First-principles data

r2SCAN + spin-orbit coupling run on Ti2SnC MAX phase (space group P63/mmc) (remark: not checked against measurements) finished: squared Drude plasma energy (along a) = 26.6 eV², squared Drude plasma energy (along c) = 10.2 eV²
DFT-r2SCAN run on purple plague (gold dialuminide) (remark: not checked against measurements) finished: squared Drude plasma energy = 59.7 eV²
r2SCAN + spin-orbit coupling run on LuPdIn (space group P-62m, hexagonal) (remark: not checked against measurements) finished: squared Drude plasma energy (along a) = 10.4 eV², squared Drude plasma energy (along c) = 28.6 eV²
DFT-r2SCAN run on ZrNi2Si2 (space group I4/mmm, tetragonal) (remark: not checked against measurements) finished: squared Drude plasma energy (along a) = 21.8 eV², squared Drude plasma energy (along c) = 41.9 eV²
RPBE run on CaCu5 (space group P6/mmm, hexagonal) (remark: not checked against measurements) finished: squared Drude plasma energy (along a) = 28.2 eV², squared Drude plasma energy (along c) = 61.8 eV²
DFT-r2SCAN run on L12 NbRu3 (space group Pm-3m, cubic) (remark: not checked against measurements) finished: squared Drude plasma energy = 65.5 eV²
DFT-r2SCAN run on HfCo2Si2 (space group I4/mmm, tetragonal) (remark: not checked against measurements) finished: squared Drude plasma energy (along a) = 14.3 eV², squared Drude plasma energy (along c) = 32.9 eV²
RPBE run on Fe2P-type dipalladium silicide (remark: not checked against measurements) finished: squared Drude plasma energy (along a) = 16.5 eV², squared Drude plasma energy (along c) = 24.5 eV²